Simulation summary

[r2SCAN molecular dynamics] (110) face of GaP with no adsorbed species, recoil ejection of Ga from the surface, kick along the outward normal to the Ga atom, which has 3 Ga-P bonds to the surface and lies 0.60 Å below the highest atom, 1.25 nm² cell at 0 K, one trajectory after a recoil of 7.103 eV: perpendicular kinetic energy E⊥ of Ga at 13.39 fs = 6.23 eV, perpendicular kinetic energy E⊥ of Ga at 24.66 fs = 5.03 eV, perpendicular kinetic energy E⊥ of Ga at 40.1 fs = 3.79 eV, perpendicular kinetic energy E⊥ of Ga at 54.31 fs = 3.41 eV, perpendicular kinetic energy E⊥ of Ga at 72.34 fs = 2.98 eV, perpendicular kinetic energy E⊥ of Ga at 91.89 fs = 2.43 eV